DFT results

| crystal | symmetry | case | theory | remark | formation energy per atom [eV atom⁻¹] |
|---|---|---|---|---|---|
| Ce4Pt3GeIn2 | Amm2 | - | DFT (PBEsol) | - | -0.88 |
| intermetallic Ni3Ag | No. 25 | - | PET-OMat-S (machine-learned potential) | - | 0.24 |
| hafnium niobium tin sulfide HfNbSnS6 | No. 163 | - | SCAN+rVV10 | doubtful: it includes the strain energy of another functional's geometry | -1.12 |
| AgInTeSe | No. 1 | P1 order with 58% unlike pairs | DFT (PBEsol) | - | -0.29 |
| PbPdSe2O6 | C2/c | - | DFT (r2SCAN) | - | -0.94 |
| SnTiS3Te | No. 156 | - | rev-vdW-DF2 | - | -0.78 |
| intermetallic NbIr2Co | No. 63 | - | DFT (PBEsol) | - | -0.50 |
| SbSeCl | No. 5 | - | PET-OMAD-S+D3(BJ) (machine-learned potential) | - | -0.45 |
| ordered Zn0.75Hg0.25Se | No. 42 | Aem2 order | SevenNet-0 (machine-learned potential) | - | -0.58 |
| ScInGaAlSe6 | No. 146 | - | WC | doubtful: it includes the strain energy of another functional's geometry | -0.79 |
| intermetallic AgCu8 | No. 12 | - | MACE-MPA-0 (machine-learned potential) | - | 0.04 |
| Cu2Ge3Se5 | No. 166 | - | optB88-vdW | doubtful: it includes the strain energy of another functional's geometry | -0.17 |